Calculated properties

When F trapped at a vacancy of Si in TaSi2 [P6222] (F next to 1 Si and 1 Ta, including the vacancy's formation, F taken from F2 gas, removed Si referred to the pure element) is calculated with r²SCAN (remark: not checked against measurements), the solution energy (without zero-point energy) is 0.09 eV and the solution energy (with zero-point energy) is 0.12 eV.